{"compound": "PtN2", "space_group": "#205", "system": "Ni substituting for Pt (NiPt), 1 in 16", "method": "vdW-DF-cx", "theoretical largest spacing between adjacent energy levels near the Fermi level [eV]": 0.492, "theoretical energy of the lowest unoccupied state relative to the highest occupied state [eV]": 0.492}
{"compound": "RuZn3", "space_group": "#139", "method": "DFT-HSE06", "average DOS within approximately ±0.2 eV of the Fermi level [states/eV per atom]": 0.318}
{"compound": "CaRh2Ge2", "space_group": "#139", "system": "Zr substituting for Ca (ZrCa), 1 in 5", "method": "DFT-r2SCAN", "ΔE_sub [eV]": 1.04}
{"compound": "BeCd2Zn5Te8", "space_group": "#160", "system": "neutral Te on the Cd site (TeCd) (site 2 of 2), 48-atom cell, from the pure elements", "method": "MACE-MPA-0 (machine-learned potential)", "ΔEf [eV]": 2.06}